{"formula": "CdMg3ZnO5", "sg": "P1, no. 1", "xc": "LDA", "remark": "doubtful: it includes the strain energy of another functional's geometry", "ΔH_mix relative to CdZn4O5 (I-4) and CdMg4O5 (I-4) [meV/atom]": -3.544}